| Compound | System | Theory | Remark | log10 of the surface reaction rate constant relative to the adsorbed state, k in s⁻¹, T = 250 °C |
|---|---|---|---|---|
| OH-terminated amorphous HfO2 (6.7 OH nm⁻²) | reaction O-H* + HfCp(OMe)3 → O-Hf(OMe)3* + CpH (HfCp(OMe)3 = (cyclopentadienyl)trimethoxohafnium) at a full inhibitor layer of aniline (bound by aniline + OH* → C6H6N* + H2O; 4.2 per nm²), less one molecule per cell,, lateral cell area 1.19 nm², under 10 Pa of gas | transition-state theory on HSE06-D3(BJ)//r2SCAN+rVV10 | not checked against measurements; a higher saddle may lie on the way; one patch of a glass that a learned potential made; the top may be a constrained point on the way into the layer; with estimated vibrations | -3.3 |